Simulation summary

Compound	Space group	Functional	Energy of mixing from AlN and InN in the F-43m structure [meV/atom]
AlIn3N4	P-43m	revTPSS	32.79